First-principles data

We ran HSE06+D3 on a sheet of NaAlP2Se6 (space group C2) (3 layers) and found that its electron affinity is 3.70 eV.